Calculated properties

[r2SCAN+rVV10] bare Cu2O(111), reaction TiCl4 → TiCl3* + Cl* (dissociative adsorption), 1.24 nm² supercell (remark: other bonds change too; so low a frequency is only rough): lower limit of the transition-state imaginary vibrational frequency = 99 cm^-1
[r2SCAN+rVV10] α-cristobalite SiO2(101) with 4.9 NH2 per nm², etch step (*O)3Si(NH2) + HCl(g) → (*O)3SiCl + NH3(g) (HCl replacing NH2), 1.63 nm² cell (remark: the saddle covers only a later part of the step; the surface is metastable, as it has a lower form; so low a frequency is only rough): lower limit of the transition-state imaginary vibrational frequency = 97 cm^-1
[r2SCAN+rVV10] Ge(100)-(2×1), with one H on each dimer atom, etch step (*Ge)2(*GeH)Ge(NH2) + H2O(g) → (*Ge)2Ge(NH2)(OH) + *GeH2 (H2O breaking the Ge-Ge dimer bond), 1.28 nm² cell (remark: so low a frequency is only rough): lower limit of the transition-state imaginary vibrational frequency = 128 cm^-1
[r2SCAN+rVV10] a-Si3N4 (4.3 F nm⁻², 4.3 NH nm⁻²), etch step (*N)2(*NH)SiF + HF(g) + HF(g) → (*N)(*NH)SiF2 + *NH + HF(g) (HF breaking the Si-N back bond (to *N), with a second HF as the proton's relay), cleavage of the 1.80 Å bond of the Si initially coordinated by F at 1.59 Å and N at 1.69, 1.80 and 1.84 Å, cell area 1.16 nm² (remark: one patch of a glass that a learned potential made; one site of one small amorphous model; the surface is metastable, as it has a lower form): lower limit of the transition-state imaginary vibrational frequency = 368 cm^-1